DFT results

Q: What does r²SCAN+rVV10 give for the reaction O-Ta(NMe2)4* + H2S → O-Ta(NMe2)3(SH)* + HNMe2 (co-reactant's ligand exchange; following O-H* + Ta(NMe2)5 → O-Ta(NMe2)4* + HNMe2; the grafted Ta is bonded to one O of the surface) on (101)-oriented alpha-cristobalite SiO2 with a silanol number of 4.9 OH/nm2 (all single silanols) (cell area 1.63 nm²)?
A: The ΔZPE (adsorbed reactants → transition state) is -0.02 eV, the ΔZPE (separated reactants → transition state) is 0.03 eV, the zero-point energy correction to the adsorption energy before reaction is 0.05 eV and the ZPE correction to the reaction energy from separated reactants to separated products is 0.12 eV.